Simulation summary

Q: What does rev-vdW-DF2 give for the reaction Al(CH3CH(CH2)CH3)2(dmap)* → Al(CH3CH(CH2)CH3)(dmap)* + CH3CH(CH2)CH3* on Al-terminated θ-CuAl2(001) (dmap: 1-dimethylamino-2-propoxide)?
A: The d_TS(Al-C), breaking bond is 2.34 angstrom, the absolute value of the transition-state imaginary frequency, frozen slab is 479 cm^-1, the q_ads(TS), net Bader charge is -0.55 e and the ZPE correction to E_a,fwd is -0.02 eV.

Task: estimate the rev-vdW-DF2 result for the AlH(CH₃)₂Cl + Ir(CO)₃ → Ir(CH₃)(CO)₃ + AlH(CH₃)Cl reaction with all species adsorbed on Al/Ir-terminated IrAl(110).
Answer: d_TS(Al-C), breaking bond 2.16 angstrom, length of the forming C-Ir bond in the transition state 2.50 angstrom, absolute value of the transition-state imaginary frequency, frozen slab 404 cm^-1, q_ads(TS), net Bader charge -1.04 e and ZPE correction to E_a,fwd -0.05 eV

Task: estimate the rev-vdW-DF2 result for the surface reaction Al(CH₃)ClI(a) → AlClI(a) + CH₃(a) over Al-terminated TiAl(110) (γ phase).
Answer: d_TS(Al-C), breaking bond 2.63 angstrom, absolute value of the transition-state imaginary frequency, frozen slab 83 cm^-1, q_ads(TS), net Bader charge -1.45 e and ZPE correction to E_a,fwd -0.01 eV

Task: estimate the rev-vdW-DF2 result for the reaction Al(CH2CHCH2)(C2H5)* → Al(C2H5)* + CH2CHCH2* on Al/Rh-terminated RhAl(110).
Answer: d_TS(Al-C), breaking bond 2.90 angstrom, absolute value of the transition-state imaginary frequency, frozen slab 83 cm^-1, q_ads(TS), net Bader charge 0.37 e and ZPE correction to E_a,fwd -0.05 eV

Q: What does rev-vdW-DF2 give for Al(CH₂CHCH₂)I(a) → AlI(a) + CH₂CHCH₂(a), NiAl(110), Al/Ni termination (remark: the saddle has no imaginary mode on a rigid slab)?
A: The d_TS(Al-C), breaking bond is 3.29 angstrom, the q_ads(TS), net Bader charge is -0.13 e and the ZPE correction to E_a,fwd is -0.03 eV.

Task: estimate the rev-vdW-DF2 result for Al(CH₃)F* → AlF* + CH₃* on Al-terminated RuAl(100).
Answer: d_TS(Al-C), breaking bond 3.55 angstrom, absolute value of the transition-state imaginary frequency, frozen slab 23 cm^-1, q_ads(TS), net Bader charge -1.22 e and ZPE correction to E_a,fwd -0.04 eV

Task: estimate the rev-vdW-DF2 result for Al(CH₃)_ads + H_ads → Al_ads + CH₄_ads on the (111) surface of copper.
Answer: d_TS(Al-C), breaking bond 2.15 angstrom, length of the forming C-H bond in the transition state 1.55 angstrom, absolute value of the transition-state imaginary frequency, frozen slab 1257 cm^-1, q_ads(TS), net Bader charge 0.85 e and ZPE correction to E_a,fwd -0.05 eV

Task: estimate the rev-vdW-DF2 result for Al–CH₃CH(CH₂)CH₃ bond cleavage in Al(CH₃CH(CH₂)CH₃)(Cp)* to give Al(Cp)* and CH₃CH(CH₂)CH₃* on the Al/Sc-terminated (111) surface of Al₃Sc.
Answer: d_TS(Al-C), breaking bond 2.44 angstrom, absolute value of the transition-state imaginary frequency, frozen slab 107 cm^-1, q_ads(TS), net Bader charge -0.80 e and ZPE correction to E_a,fwd -0.01 eV

Task: estimate the rev-vdW-DF2 result for the reaction Al(C2H5)2(Cp)* → Al(C2H5)2* + (Cp)* on Al-terminated Al3Ta(110).
Answer: d_TS(Al-C), breaking bond 2.99 angstrom, absolute value of the transition-state imaginary frequency, frozen slab 48 cm^-1, q_ads(TS), net Bader charge -0.84 e and ZPE correction to E_a,fwd -0.01 eV

Task: estimate the rev-vdW-DF2 result for the reaction Al(CH3CH(CH2)CH3)(EtCp)* → Al(CH3CH(CH2)CH3)* + (EtCp)* on Al/Co-terminated CoAl(110).
Answer: d_TS(Al-C), breaking bond 3.09 angstrom, absolute value of the transition-state imaginary frequency, frozen slab 79 cm^-1, q_ads(TS), net Bader charge -0.07 e and ZPE correction to E_a,fwd -0.01 eV

Task: estimate the rev-vdW-DF2 result for the reaction Al(C2H5)3I* → Al(C2H5)2I* + C2H5* on Al-terminated Al3Ti(110) (remark: the saddle is mainly another motion than the bond's breaking).
Answer: d_TS(Al-C), breaking bond 3.19 angstrom, absolute value of the transition-state imaginary frequency, frozen slab 38 cm^-1, q_ads(TS), net Bader charge -0.85 e and ZPE correction to E_a,fwd -0.03 eV

Q: What does rev-vdW-DF2 give for the elementary step Al(CH₃)* → Al* + CH₃* on the (111) surface of nickel?
A: The d_TS(Al-C), breaking bond is 2.55 angstrom, the absolute value of the transition-state imaginary frequency, frozen slab is 96 cm^-1, the q_ads(TS), net Bader charge is 0.82 e and the ZPE correction to E_a,fwd is -0.04 eV.

Task: estimate the rev-vdW-DF2 result for the elementary step Al(CH₃)* → Al* + CH₃* on the (110) surface of molybdenum (remark: the saddle is mainly another motion than the bond's breaking).
Answer: d_TS(Al-C), breaking bond 2.18 angstrom, absolute value of the transition-state imaginary frequency, frozen slab 51 cm^-1, q_ads(TS), net Bader charge 0.10 e and ZPE correction to E_a,fwd -0.04 eV